First-principles data

Q: What does PBEsol on r²SCAN+rVV10 geometries give for Zr-substituted perovskite BaTiO3 (3 Zr on Ti sites per 8 formula units) (one quasirandom supercell, relaxed to zero stress, Cm, pseudocubic axes chosen so that a ≤ b ≤ c) (remark: this method missed its lab check)?
A: The optical relative permittivity parallel to a is 5.49, the ε_∞ along b is 5.35 and the high-frequency relative permittivity parallel to the c axis is 5.35.